Simulation summary

1. Be2Na2PAs (P-6m2, hexagonal): DFT-PBEsol electron band mass 0.52 mₑ
2. Ga2InAsSb2 (Imm2): DFT-PBEsol bulk elastic modulus 52 GPa